Computed values

PBEsol gives tetragonal ordered In0.75Ga0.25Te (space group I422, #97) a theoretical density of 6.520 g/cc, a ⟨d_NN⟩ of 2.986 Å, a unit-cell parameter a of 8.178 Å, a unit cell dimension c of 7.042 Å, an avg. distance from In to its 4 NNs of 3.037 Å and an avg. distance from Ga to its 4 NNs of 3.452 Å.
PBEsol gives cubic Al3Co (space group Pm-3m, #221) a theoretical density of 4.361 g/cc, a ⟨d_NN⟩ of 2.660 Å, a unit-cell parameter a of 3.762 Å, an avg. distance from Al to its 12 NNs of 2.660 Å and an avg. distance from Co to its 12 NNs of 2.660 Å.
PBE predicts that Si4Ge2CSn (space group Cm) has a theoretical density of 4.039 g/cc, a ⟨d_NN⟩ of 2.218 Å, a unit-cell parameter a of 26.09 Å, a cell length b of 3.804 Å, a unit cell dimension c of 6.655 Å and a lattice parameter β (conventional cell) of 104.8 deg.
r2SCAN predicts that tetragonal ordered Mg0.5Zn0.5O (space group P4/mmm, #123) has a theoretical density of 5.305 g/cc, a ⟨d_NN⟩ of 2.117 Å, an avg. distance from Zn to its 6 NNs of 2.120 Å and an avg. distance from Mg to its 6 NNs of 2.120 Å.
PBE predicts that tetragonal Al (space group I4/mmm, #139) has a theoretical density of 2.721 g/cc and an avg. distance from Al to its 12 NNs of 2.856 Å. As measured, Al (Fm-3m) has a density of 2.7 g/cm³ (cast).
PBEsol gives cubic ZnNi3O4 (space group Pm-3m, #221) (remark: not the ground state) a theoretical density of 7.092 g/cc, a ⟨d_NN⟩ of 2.075 Å, a unit-cell parameter a of 4.151 Å, an avg. distance from Ni to its 6 NNs of 2.075 Å and an avg. distance from Zn to its 6 NNs of 2.075 Å.
PBEsol predicts that orthorhombic PdPtSi2 (space group Pmc21, #26) has a theoretical density of 10.09 g/cc, a ⟨d_NN⟩ of 2.425 Å, a unit-cell parameter a of 3.550 Å, a cell length b of 5.982 Å, a unit cell dimension c of 5.544 Å and an avg. distance from Si to its 6 NNs of 2.508 Å.
PBE gives pyrochlore La2Hf2O7 (space group Fd-3m) a theoretical density of 7.807 g/cc, a ⟨d_NN⟩ of 2.170 Å, a unit-cell parameter a of 10.83 Å and an avg. distance from Hf to its 6 NNs of 2.104 Å. Measurements on it find a density of 7.84 g/cm³ (pyrochlore) and a = 10.764 Å (pyrochlore, powder, calcined at 1300 °C, synchrotron XRD).
PBEsol predicts that monoclinic TiW2VO8 (space group Cm, #8) has a theoretical density of 6.856 g/cc, a ⟨d_NN⟩ of 1.874 Å, a unit-cell parameter a of 12.35 Å, a cell length b of 3.859 Å, a unit cell dimension c of 6.463 Å and a lattice parameter β (conventional cell) of 110.8 deg.
PBE predicts that Ta3Nb3C2N4 (space group C2) has a theoretical density of 10.59 g/cc, a ⟨d_NN⟩ of 2.099 Å, a unit-cell parameter a of 10.81 Å, a cell length b of 5.301 Å, a unit cell dimension c of 5.872 Å and a lattice parameter β (conventional cell) of 122.9 deg.
PBE gives rhombohedral ordered In0.5Al1.5O3 (space group R3, #146) a theoretical density of 4.976 g/cc, a ⟨d_NN⟩ of 1.912 Å, a unit-cell parameter a of 5.005 Å, a unit cell dimension c of 13.46 Å and an avg. distance from Al to its 6 NNs of 1.953 Å.
PBEsol predicts that monoclinic Mg2Cd2SeS3 (space group Cm, #8) has a theoretical density of 3.805 g/cc, a ⟨d_NN⟩ of 2.481 Å, a unit-cell parameter a of 15.09 Å, a cell length b of 4.124 Å, a unit cell dimension c of 7.141 Å and a lattice parameter β (conventional cell) of 118.2 deg.
PBE gives CoNiPd2 (space group Pmm2) a theoretical density of 10.33 g/cc, a ⟨d_NN⟩ of 2.545 Å, a unit-cell parameter a of 2.697 Å, a cell length b of 3.578 Å, a unit cell dimension c of 11.01 Å and an avg. distance from Pd to its 12 NNs of 2.712 Å.
PBE predicts that Sr2PbMgNb2O9 (space group P-3m1) has a theoretical density of 6.153 g/cc, a ⟨d_NN⟩ of 2.148 Å, a unit-cell parameter a of 5.723 Å, a unit cell dimension c of 7.008 Å, an avg. distance from Sr to its 12 NNs of 2.861 Å and an avg. distance from Pb to its 12 NNs of 2.864 Å.
PBEsol predicts that orthorhombic Na3LiAgCl3Br2 (space group Imm2, #44) has a theoretical density of 3.409 g/cc, a ⟨d_NN⟩ of 2.748 Å, a unit-cell parameter a of 3.967 Å, a cell length b of 5.608 Å, a unit cell dimension c of 19.70 Å and an avg. distance from Na to its 6 NNs of 2.828 Å.
PBE gives Mg3ZnTe4 (space group P-43m) a theoretical density of 4.055 g/cc, a ⟨d_NN⟩ of 2.744 Å, a unit-cell parameter a of 6.428 Å, an avg. distance from Mg to its 4 NNs of 2.811 Å and an avg. distance from Zn to its 4 NNs of 2.704 Å.
PBEsol gives triclinic ZrW3O8 (space group P1, #1) a theoretical density of 10.17 g/cc, a ⟨d_NN⟩ of 2.029 Å, a unit-cell parameter a of 4.752 Å, a cell length b of 4.943 Å, a unit cell dimension c of 5.525 Å and an avg. distance from Zr to its 7 NNs of 2.143 Å.
PBE predicts that cubic KTlF3 (space group Fm-3m, #225) has a theoretical density of 4.565 g/cc, a ⟨d_NN⟩ of 2.475 Å, a unit-cell parameter a of 9.562 Å and an avg. distance from K to its 12 NNs of 3.386 Å.
PBE gives trigonal Sn2Si3Ge4C (space group P3m1, #156) a theoretical density of 4.616 g/cc, a ⟨d_NN⟩ of 2.360 Å, a unit-cell parameter a of 3.954 Å, a unit cell dimension c of 16.58 Å, an avg. distance from C to its 4 NNs of 2.229 Å and an avg. distance from Ge to its 4 NNs of 2.510 Å.
PBEsol gives MgAgLuB6 (space group Amm2) a theoretical density of 6.752 g/cc, a ⟨d_NN⟩ of 2.018 Å, a unit-cell parameter a of 3.659 Å, a cell length b of 3.132 Å, a unit cell dimension c of 15.97 Å and an avg. distance from Mg to its 12 NNs of 2.555 Å.
PBEsol predicts that triclinic Be2ZnCd3Te6 (space group P1, #1) has a theoretical density of 5.743 g/cc, a ⟨d_NN⟩ of 2.542 Å, a unit-cell parameter a of 7.481 Å, a cell length b of 7.483 Å, a unit cell dimension c of 7.520 Å and an avg. distance from Zn to its 4 NNs of 2.639 Å.
PBEsol gives monoclinic Au3AlGa2Te6 (space group Cm, #8) a theoretical density of 6.983 g/cc, a ⟨d_NN⟩ of 2.640 Å, a unit-cell parameter a of 7.705 Å, a cell length b of 13.38 Å, a unit cell dimension c of 7.481 Å and a lattice parameter β (conventional cell) of 110.1 deg.
PBE gives cubic ordered GaSb0.75As0.25 (space group P-43m, #215) a theoretical density of 5.255 g/cc, a ⟨d_NN⟩ of 2.597 Å, a unit-cell parameter a of 6.102 Å, an avg. distance from As to its 4 NNs of 2.550 Å and an avg. distance from Sb to its 4 NNs of 2.675 Å.
PBEsol predicts that VTiSi4 (space group C2/m) has a theoretical density of 4.391 g/cc, a ⟨d_NN⟩ of 2.459 Å, a unit-cell parameter a of 14.86 Å, a cell length b of 3.453 Å, a unit cell dimension c of 7.077 Å and a lattice parameter β (conventional cell) of 118.4 deg.
PBE predicts that monoclinic GeHfSn4N8 (space group Pm, #6) has a theoretical density of 6.064 g/cc, a ⟨d_NN⟩ of 1.997 Å, a unit-cell parameter a of 8.620 Å, a cell length b of 3.422 Å, a unit cell dimension c of 8.822 Å and a lattice parameter β (conventional cell) of 118.1 deg.
PBE gives triclinic In3GaSe3S3 (space group P1, #1) a theoretical density of 5.210 g/cc, a ⟨d_NN⟩ of 2.535 Å, a unit-cell parameter a of 6.692 Å, a cell length b of 6.742 Å, a unit cell dimension c of 7.095 Å and an avg. distance from S to its 4 NNs of 2.669 Å.
LDA gives orthorhombic TiNbMn2Fe2 (space group Cmc21, #36) a theoretical density of 8.411 g/cc, a ⟨d_NN⟩ of 2.407 Å, a unit-cell parameter a of 4.739 Å, a cell length b of 7.967 Å, a unit cell dimension c of 7.578 Å and an avg. distance from Fe to its 6 NNs of 2.349 Å.
r2SCAN predicts that monoclinic K3NaAg8S6 (space group Cm, #8) has a theoretical density of 4.943 g/cc, a ⟨d_NN⟩ of 2.648 Å, a unit-cell parameter a of 17.14 Å, a cell length b of 4.264 Å, a unit cell dimension c of 11.53 Å and a lattice parameter β (conventional cell) of 107.6 deg.
PBEsol gives monoclinic ordered Mg0.4Cd0.6O (space group Cm, #8) a theoretical density of 5.393 g/cc, a ⟨d_NN⟩ of 2.037 Å, a unit-cell parameter a of 11.47 Å, a cell length b of 3.409 Å, a unit cell dimension c of 8.443 Å and a lattice parameter β (conventional cell) of 119.6 deg.
PBE gives tetragonal Li2HgI4 (space group P-42m, #111) a theoretical density of 4.457 g/cc, a ⟨d_NN⟩ of 2.801 Å, a unit-cell parameter a of 6.535 Å, a unit cell dimension c of 6.299 Å and an avg. distance from Li to its 4 NNs of 2.790 Å.
PBE gives cubic Al3BSb4 (space group P-43m, #215) a theoretical density of 4.458 g/cc, a ⟨d_NN⟩ of 2.489 Å, a unit-cell parameter a of 5.996 Å, an avg. distance from B to its 4 NNs of 2.376 Å and an avg. distance from Al to its 4 NNs of 2.678 Å.
PBEsol predicts that triclinic LuScSiGeO7 (space group P1, #1) has a theoretical density of 5.269 g/cc, a ⟨d_NN⟩ of 1.764 Å, a unit-cell parameter a of 4.806 Å, a cell length b of 5.453 Å, a unit cell dimension c of 5.511 Å and an avg. distance from Si to its 4 NNs of 1.644 Å.